DFT results

[HSE06 on r2SCAN geometries] amorphous ternary oxide containing gallium and zinc in a mole ratio of 1 to 2, O atom (neighbours Ga at 1.86 Å (which has 4 O), Zn at 1.93 Å (4 O), Zn at 2.10 Å (4 O), Ga at 2.14 Å (3 O); 2.77 Å from the defect) at an O vacancy holding one H (charge -1; as H on metal; the missing O was bonded to 3 Ga; nearest metals Ga at 1.5 Å, Ga at 1.9 Å, Ga at 2.0 Å, Zn at 2.5 Å and Zn at 3.4 Å) (remark: such values missed their lab check; a learned potential made the glass; it may ionize in a larger cell; metals trap two of the electrons, and in HSE06 such forms are almost never as stable as charge +1): ¹⁷O C_Q = -2.53 MHz, EFG tensor asymmetry = 0.56
[HSE06 hybrid DFT] α-GaN, gold replacing gallium (Au_Ga), charge +1, spin 3/2, about C3v symmetry, nucleus: Ga with 4 N at 1.93 to 1.95 Å, 3.24 Å from the atom with the most spin, mean of 6 alike (remark: the isotropic part lacks core polarization): isotropic hyperfine parameter a(⁶⁹Ga) = -18.9 MHz, Ga-69 dipolar hyperfine constant A_dip (A∥ = A_iso + 2A_dip) = -0.65 MHz